Computed values

Within DD-r2SCAN, Mn at the Ga position adjacent to B at the Ga position (Mn_Ga–B_Ga) in hexagonal gallium nitride (in its lowest form at each charge) (remark: not checked against measurements) is found to have a lowest principal value of the elastic dipole (positive if it expands the crystal) (charge -1, Fermi level at the valence band top) of -13.4 eV, a middle principal value of the elastic dipole (positive if it expands the crystal) (charge -1, Fermi level at the valence band top) of -10.1 eV and a highest principal value of the elastic dipole (positive if it expands the crystal) (charge -1, Fermi level at the valence band top) of -9.9 eV.
The reaction O-SiH2(NHtBu)* + O → O-SiH(NHtBu)* + OH (hydrogen abstraction by a radical; following O-H* + SiH2(NHtBu)2 → O-SiH2(NHtBu)* + tBuNH2; the grafted Si is bonded to one O of the surface) on (101) surface of α-cristobalite SiO2 with 4.9 Q³ silanols per nm² (1.63 nm² cell) was studied in r2SCAN+rVV10, where its zero-point correction to the reaction energy (from the separated reactants to the separated products) equals -0.03 eV.
Cl_O in amorphous In-Ga-Zn-O (In:Ga:Zn = 1:3:6) (at an O site originally bonded to Ga at 1.82 Å, Ga at 1.83 Å, Zn at 1.98 Å) was studied in HSE06 hybrid DFT (remark: a learned potential made the glass; not checked against measurements; one site in one model; includes a lasting rearrangement of the glass), where its reaction energy of filling the O vacancy (negative if favourable) (from ½Cl2, charge 0 when empty and +1 when filled, Fermi level at the conduction band minimum) equals -0.79 eV and its reaction energy of filling the O vacancy (negative if favourable) (from ½Cl2, charge +2 when empty and +1 when filled, Fermi level at the conduction band minimum) equals -2.19 eV.
Cl on C's site next to interstitial N in 4H-SiC [P63mc] (4H polytype, charge -1, spin 1/2, on the hexagonal site of C, about Cs symmetry, nucleus: Cl with 3 Si at 1.94 to 2.41 Å and 1 N at 2.16 Å, part of the defect, 1.94 Å from the atom with the most spin) was studied in r2SCAN on HSE06 geometries, where its quadrupole coupling eQVzz/h of ³⁵Cl equals -12.8 MHz and its net spin on the atom (in its Voronoi cell) equals 0.012 electrons.
Antisite B on the N sublattice (B_N) in cubic boron nitride (charge +3, spin 1/2, about C1 symmetry, nucleus: B with 3 N at 1.48 to 1.60 Å and 1 B at 1.67 Å, 1.67 Å from the atom with the most spin) was studied in HSE06 hybrid DFT (remark: this charge is never the stable one), where its net spin on the atom (in its Voronoi cell) equals 0.128 electrons, its net s spin on the atom (in its PAW sphere) equals 0.011 electrons and its net p spin on the atom (in its PAW sphere) equals 0.082 electrons.
Copper impurity on a silicon site at a pure-edge Lomer dislocation in Si (silicon) [No. 227] (Burgers vector 1/2⟨110⟩, line along ⟨110⟩, glide plane (001), core structure: 5/7 ring, one defect per 15.4 Å of line) was studied in r2SCAN meta-GGA (remark: not checked against measurements; the crystal between the cell's cores is strongly sheared), where its transition level above the bulk valence band (0/-1, at the core) equals 0.34 eV, its transition level above the bulk valence band (+1/0, in the bulk) equals 0.09 eV, its transition level above the bulk valence band (0/-1, in the bulk) equals 0.30 eV and its transition level above the bulk valence band (-1/-2, in the bulk) equals 0.74 eV.
An O atom (bonded to 4 In at 2.10 to 2.34 Å) in amorphous indium-zinc oxide (5:1 In:Zn) (defect-free, quenched sample 4) was studied in HSE06 on r2SCAN geometries (remark: such values missed their lab check; a learned potential made the glass), where its quadrupole coupling C_Q of ¹⁷O equals 2.59 MHz.
CH3C(CH2)NCCH3 adsorbed on Al/Cu-terminated θ-CuAl2 (101) slab was studied in rev-vdW-DF2, where its net Bader charge on the adsorbate equals -1.74 e, its work function change on adsorption (one adsorbate per 1.41 nm²) equals -0.59 eV and its highest harmonic wavenumber of the adsorbate equals 3023 cm-1.